CrFeO3 (R32), Mn substituting for Cr, 1 in 8 by PBEsol -> energy of substitution 0.66 eV
tetragonal AlF4Tl (I4/mcm), point defect Zn_Al, 1 in 4 by PBE -> energy of substitution 7.09 eV
InGaAlAs3 (Cm), Sn substituting for Ga (site 2 of 2), 1 in 6 by r²SCAN -> energy of substitution 1.57 eV
rhombohedral AlIn2O6Sc (R3), point defect Sn_Sc, 1 in 4 by PBEsol -> energy of substitution 5.86 eV
orthorhombic Si8TaW3 (Fmmm), point defect Al_Si (next to 5 Si and 5 W), 1 in 16 by WC (remark: doubtful: it includes the strain energy of another functional's geometry) -> energy of substitution 0.32 eV
rhombohedral ordered CdS0.5Se0.5 (R3m), point defect P_S, 1 in 7 by SevenNet-0 (machine-learned potential) -> energy of substitution 1.54 eV
rhombohedral N2SiZn (R3m), point defect C_N (next to 1 Si), 1 in 14 by MACE-MPA-0 (machine-learned potential) -> energy of substitution 2.47 eV
MoSiC2 (P3m1), Al substituting for Si (site 2 of 2), 1 in 8 by SCAN (remark: doubtful: it includes the strain energy of another functional's geometry) -> energy of substitution 0.49 eV
rhombohedral Al3As7Ga4 (R3m), point defect Si_Al (site 2 of 3), 1 in 9 by PBEsol (remark: doubtful: it relaxed to a cell whose proportions differ from the given one's by over 8%) -> energy of substitution 1.62 eV
cubic ordered Al0.25In0.75N (P-43m), point defect Fe_Al, 1 in 4 by LDA (remark: doubtful: it includes the strain energy of another functional's geometry) -> energy of substitution 3.78 eV
ScAlO3 (R3c), Ga substituting for Al, 1 in 8 by r²SCAN -> energy of substitution 3.30 eV
monoclinic C5Ta4Zr (C2/m), point defect Ti_Ta (site 2 of 2), 1 in 12 by PBE (remark: doubtful: it includes the strain energy of another functional's geometry) -> energy of substitution -0.77 eV
MgGeP2 (Pna21), Si substituting for Ge, 1 in 8 by PBE -> energy of substitution -0.45 eV
A15 AlMo3 (Pm-3n), point defect Ga_Al, 1 in 8 by PET-OMat-S (machine-learned potential) -> energy of substitution 0.24 eV
In3GaTe2Se2 (P3m1), P substituting for Se (next to 3 Ga), 1 in 8 by SevenNet-0+D3(BJ) (machine-learned potential) -> energy of substitution 1.00 eV
cubic ordered Sn0.25Si0.75C (P-43m), point defect Ga_Sn, 1 in 8 by MACE-MPA-0 (machine-learned potential) -> energy of substitution -1.66 eV
RuCuAl2 (P4/mmm), Cd substituting for Al, 1 in 16 by PET-OMat-S (machine-learned potential) -> energy of substitution 1.73 eV
Hf2Se3Te (P3m1), S substituting for Se (site 3 of 3), 1 in 12 by PET-MAD-S 1.6 (machine-learned potential) (remark: doubtful: it includes the strain energy of another functional's geometry) -> energy of substitution -0.39 eV
triclinic CdMgO3Zn (P1), point defect Br_O (next to 1 Cd and 3 Mg), 1 in 12 by PBE (remark: doubtful: it includes the strain energy of another functional's geometry) -> energy of substitution 2.83 eV
Sb2Se3 (Pnma), P substituting for Se (2-fold site), 1 in 24 by PET-OMAD-S+D3(BJ) (machine-learned potential) -> energy of substitution 1.11 eV
monoclinic Al2In2P3Sb (Pm), point defect As_P (site 2 of 3), 1 in 12 by r²SCAN (remark: doubtful: it includes the strain energy of another functional's geometry) -> energy of substitution 0.03 eV
Zr3Si5C8 (P-4), P substituting for Si (site 4 of 4), 1 in 10 by PBEsol (remark: doubtful: it includes the strain energy of another functional's geometry) -> energy of substitution 1.24 eV
orthorhombic Ag2Se (P212121), point defect P_Se, 1 in 8 by PBE -> energy of substitution 0.98 eV
rhombohedral AlInPSb (R3m), point defect Sn_P, 1 in 7 by PBEsol -> energy of substitution 0.48 eV
ScGaAl2N4 (P3m1), Zn substituting for Al (site 1 of 2), 1 in 8 by PBE (remark: doubtful: it includes the strain energy of another functional's geometry) -> energy of substitution 4.00 eV
Mo4SSeTe6 (Pm), Bi substituting for Mo (site 1 of 4), 1 in 8 by r²SCAN+rVV10 (remark: doubtful: it includes the strain energy of another functional's geometry) -> energy of substitution 3.63 eV
trigonal Cd4S3Se3Zn2 (P3m1), point defect As_S (next to 1 Cd and 3 Zn), 1 in 9 by PBEsol (remark: doubtful) -> energy of substitution 2.01 eV
cubic C7Ge (P-43m), point defect Si_Ge, 1 in 8 by r²SCAN -> energy of substitution -2.32 eV
tetragonal HfO3Sr, point defect Ca_Sr, 1 in 6 by rSCAN (remark: doubtful: it includes the strain energy of another functional's geometry) -> energy of substitution 0.33 eV
rhombohedral GaInO4Zn (R3m), point defect Pb_Ga, 1 in 4 by LDA (remark: doubtful: it includes the strain energy of another functional's geometry) -> energy of substitution 4.03 eV
rhombohedral BaO3Ti, point defect Sn_Ti, under -3% of biaxial strain in the (0001) plane, 1 in 7 by PBEsol (remark: doubtful) -> energy of substitution 5.05 eV
Ca3Cl3P perovskite, point defect Ge_P, 1 in 4 by PBE -> energy of substitution 2.80 eV